DFT results

| Formula | Symmetry | Functional | Electrons per atom (filled shells, Y 4d) | Band centre from the Fermi level (filled shells, Y 4d) [eV] | Electrons per atom (filled shells, Pd 4d) | Band centre from the Fermi level (filled shells, Pd 4d) [eV] | Electrons per atom (filled shells, Ga 4s) | Band centre from the Fermi level (filled shells, Ga 4s) [eV] |
|---|---|---|---|---|---|---|---|---|
| CaGa2Pd4Y2 | C2/m, No. 12 | r²SCAN | 1.9 | -2.43 | 9.3 | -3.44 | 1.3 | -6.72 |